DFT results

According to r2SCAN+rVV10, rubidium gold antimonide (Rb3Au3Sb2) in R-3m, rhombohedral has an isochoric specific heat at 298 K of 0.180 J/(g K).
According to r²SCAN, Ge3S12Sm4 in R3c, rhombohedral has an isochoric specific heat at 298 K of 0.355 J/(g K).
At the r²SCAN level, Cu2ZnSiS4 in Pc shows an isochoric specific heat at 298 K of 0.501 J/(g K).
At the r2SCAN+rVV10 level, CsGdS4Si in P2_12_12_1, orthorhombic shows an isochoric specific heat at 298 K of 0.346 J/(g K).
According to r²SCAN, CaTi4O9 in P4/n has an isochoric specific heat at 298 K of 0.682 J/(g K).
According to r2SCAN+U, strontium manganese fluoride (SrMnF5) in C2/c, monoclinic has an isochoric specific heat at 298 K of 0.630 J/(g K).
According to r²SCAN, KGeON in Pca21 has an isochoric specific heat at 298 K of 0.538 J/(g K).
According to r2SCAN+U, cubic perovskite F3KNi has an isochoric specific heat at 298 K of 0.711 J/(g K).
According to r2SCAN+U, samarium copper iron oxide (SmCu3Fe4O12) in Im-3, cubic has an isochoric specific heat at 298 K of 0.503 J/(g K).
At the r²SCAN level, lanthanum hafnium selenide (La2HfSe5) in Pnma, orthorhombic shows an isochoric specific heat at 298 K of 0.226 J/(g K).
According to r²SCAN, strontium gallium nitride (Sr3Ga2N4) in C2/c, monoclinic has an isochoric specific heat at 298 K of 0.408 J/(g K).
According to r2SCAN+rVV10, barium indium phosphide (Ba3In2P4) in Pnnm, orthorhombic has an isochoric specific heat at 298 K of 0.277 J/(g K).
According to r²SCAN, HHoO in F-43m, cubic has an isochoric specific heat at 298 K of 0.252 J/(g K).
According to r2SCAN+U, rutile-type F2Fe has an isochoric specific heat at 298 K of 0.689 J/(g K).
According to r²SCAN, Cu2GaO7Sr2Tb in Ima2, orthorhombic has an isochoric specific heat at 298 K of 0.415 J/(g K).
At the r²SCAN level, Na3Gd(CO3)3 in Ama2 shows an isochoric specific heat at 298 K of 0.650 J/(g K).
According to r2SCAN+U, Fe3F8·2H2O in P-1, triclinic has an isochoric specific heat at 298 K of 0.854 J/(g K).
At the r2SCAN+rVV10 level, hafnium zirconium sulfide (HfZr3S8) in R-3m, rhombohedral shows an isochoric specific heat at 298 K of 0.381 J/(g K).
According to r²SCAN, Ca2NNbO3 in Cmc2_1, orthorhombic has an isochoric specific heat at 298 K of 0.580 J/(g K).
According to r2SCAN+U, gasparite-(Ce) (AsCeO4) has an isochoric specific heat at 298 K of 0.402 J/(g K).
According to r²SCAN, Péligot's salt (ClCrKO3) has an isochoric specific heat at 298 K of 0.676 J/(g K).
At the r2SCAN+rVV10 level, scandium chloride (ScCl3) in R-3, rhombohedral shows an isochoric specific heat at 298 K of 0.606 J/(g K).
According to r2SCAN+U, Ni2O6SbY in R3, rhombohedral has an isochoric specific heat at 298 K of 0.452 J/(g K).
At the r2SCAN+U level, silver zinc nickel fluoride (AgZnNi2F8) in C2/m, monoclinic shows an isochoric specific heat at 298 K of 0.583 J/(g K).